With PET-MAD-S 1.6 (machine-learned potential), we obtain for Pb at the Ir position in LaIrSiN (P4/nmm, No. 129) (sublattice concentration 1/8) a substitution energy of 5.08 eV.

With BEEF-vdW, we obtain for Sn at the Rh position in CsCl-type RhIn (sublattice concentration 1/16) (remark: doubtful: it includes the strain energy of another functional's geometry) a substitution energy of 2.74 eV.

With SOGGA, we obtain for Cu at the Mg position in MgIn8 (I4/mmm, No. 139) (sublattice concentration 1/4) (remark: doubtful: it includes the strain energy of another functional's geometry) a substitution energy of 0.99 eV.

Calculations on P at the Te position (site 2 of 2) in Cd5ZnS4Te2 (P3m1, No. 156) (sublattice concentration 1/8) with PBEsol yield a substitution energy of 0.79 eV.

With HSE06, we obtain for Li at the Ag position in SrAu2Ag2 (I4/mmm, No. 139) (sublattice concentration 1/10) a substitution energy of -0.62 eV.

With HSE06, we obtain for Ta at the Sr position in SrCa2Ga2 (I4/mmm, No. 139) (sublattice concentration 1/5) a substitution energy of 3.92 eV.

With HSE06, we obtain for N at the O position (site 2 of 2) in LiLa2AuO2Te2 (P-4m2, No. 115) (sublattice concentration 1/8) a substitution energy of 4.81 eV.

With LDA, we obtain for Si at the Ga position in Ni3Zn3Ga (R-3m, No. 166) (sublattice concentration 1/4) (remark: doubtful: it includes the strain energy of another functional's geometry) a substitution energy of -0.09 eV.

With PET-MAD-S 1.6 (machine-learned potential), we obtain for Ta at the Ca position (next to 6 Ge) in CaInGe (P63/mmc, No. 194) (sublattice concentration 1/12) a substitution energy of 3.69 eV.

Calculations on S substituting for Cl in LiAgCl2 (I-42d) (1 in 16) with PET-OMat-S (machine-learned potential) yield a substitution energy of 2.28 eV.

With PBEsol, we obtain for Se at the Te position (3-fold site) in Sb4Te3 (R-3m, No. 166) (sublattice concentration 1/12) a substitution energy of -0.13 eV.

With SCAN, we obtain for Mg at the Na position (site 3 of 3) in Na3InCl6 (R3, No. 146) (sublattice concentration 1/9) (remark: doubtful: it includes the strain energy of another functional's geometry) a substitution energy of 0.55 eV.

With r2SCAN+SOC, we obtain for Sn at the Mg position in Ca4MgIn3 (R-3m, No. 166) (sublattice concentration 1/4) a substitution energy of -0.99 eV.

Calculations on P at the N position (site 1 of 3) in Ta2Nb4CN5 (P-6m2, No. 187) (sublattice concentration 1/20) with r²SCAN yield a substitution energy of 2.99 eV.

With r²SCAN, we obtain for Cd at the Al position (site 1 of 3) in RuCu4Al10 (I4/mmm, No. 139) (sublattice concentration 1/20) a substitution energy of 0.82 eV.

Calculations on Pb at the Ir position in IrO2 (P42/mnm, No. 136) (sublattice concentration 1/8) with PBEsol yield a substitution energy of 0.91 eV.

Calculations on Li at the Cu position in Hf4CuGaC2 (P-6m2, No. 187) (sublattice concentration 1/4) with PBEsol yield a substitution energy of 0.64 eV.

Calculations on Ge at the Pb position (next to 6 S) in MgPb3S2Se2 (R3m, No. 160) (sublattice concentration 1/12) with PBEsol yield a substitution energy of 0.79 eV.

Calculations on In at the Ge position in TaNb2Ge2 (P4/mbm, No. 127) (sublattice concentration 1/12) with r²SCAN yield a substitution energy of 1.57 eV.

With r²SCAN, we obtain for vanadium at the Cu position in chalcostibite CuSbS2 (Pnma, No. 62) (sublattice concentration 1/8) a substitution energy of 0.18 eV.

With PBEsol, we obtain for Ti at the Mn position in NbMnRu2 (P4/mmm, No. 123) (sublattice concentration 1/8) a substitution energy of -1.38 eV.

Calculations on Cd substituting for V in VIr3 (Pm-3m) (1 in 8) with r2SCAN+SOC yield a substitution energy of 2.62 eV.

Calculations on B substituting for N in MnN (I4/mmm) (1 in 16) with optB88-vdW (remark: doubtful: it includes the strain energy of another functional's geometry) yield a substitution energy of 1.48 eV.

With r2SCAN+rVV10, we obtain for Pt substituting for Rh in Li3RhH4 (Cmcm) (1 in 8) a substitution energy of -0.16 eV.

With PET-OMat-S (machine-learned potential), we obtain for Au at the Co position (next to 6 Al and 6 Co) in TiCo2Al2 (R3m, No. 160) (sublattice concentration 1/14) a substitution energy of -0.06 eV.

Calculations on Ta substituting for Cu in Cu2CdSiS4 (Pmn21) (1 in 8) with HSE06 (remark: doubtful: it includes the strain energy of another functional's geometry) yield a substitution energy of 4.04 eV.

With PBEsol, we obtain for Zn at the Pd position (next to 1 In, 6 Pd and 7 Ti) in Ti2Pd3In (P-3m1, No. 164) (sublattice concentration 1/18) a substitution energy of 0.40 eV.

With HSE06, we obtain for Ga substituting for Si in HfWSi (Pnma) (1 in 8) a substitution energy of 0.78 eV.

With HSE06, we obtain for As at the Sb position (site 3 of 7) in In2Ga5Sb7 (Cm, No. 8) (sublattice concentration 1/21) a substitution energy of -0.41 eV.

With PET-OMat-S (machine-learned potential), we obtain for Cu at the Au position in Ba2CaAu (P4/mmm, No. 123) (sublattice concentration 1/8) a substitution energy of 1.56 eV.

With PBEsol, we obtain for B at the Ge position in Tl2GeSe3 (P-1, No. 2) (sublattice concentration 1/6) a substitution energy of 0.95 eV.

Calculations on Se at the B position in WB (C2/c, No. 15) (sublattice concentration 1/14) with SevenNet-l3i5 (machine-learned potential) yield a substitution energy of 3.77 eV.